Computed values

- Ti5VC6 (C2/m), interstitial He: r2SCAN change in total cell magnetisation on addition of one helium atom 0.00 μB
- CrP₂ (C2/m), Heᵢ: r2SCAN change in total cell magnetisation on addition of one helium atom 0.00 μB
- Y₃Rh₂Si₃ (Cmcm), Heᵢ: r2SCAN change in total cell magnetisation on addition of one helium atom 0.00 μB
- MgGa₂GeN₄ (I-42m), Heᵢ: r2SCAN change in total cell magnetisation on addition of one helium atom 0.00 μB
- Hf₄S (P2/c), Heᵢ: r2SCAN change in total cell magnetisation on addition of one helium atom 0.00 μB